bare Ru(0001) versus β-Si3N4(0001) with 6.0 OH and 6.0 NH per nm², initial uptake of (2,4-dimethylpentadienyl)(ethylcyclopentadienyl)ruthenium with no inhibitor, precursor at 10 Pa by transition-state theory on rev-vdW-DF2//r²SCAN+rVV10 (no better than guessing on published processes) (remark: this method missed its lab check on sticking probabilities; first steps on ideal surfaces, not a film's selectivity; the slab has a lower form; this approach missed its lab check on selectivity; uptake on Ru(0001) may be too high) -> log10 of the uptake rate on Ru(0001) over that on hydroxylated Si3N4 at 150 °C 12.8, log10 of the uptake rate on Ru(0001) over that on hydroxylated Si3N4 at 250 °C 10.0, log10 of the uptake rate on Ru(0001) over that on hydroxylated Si3N4 at 350 °C 8.2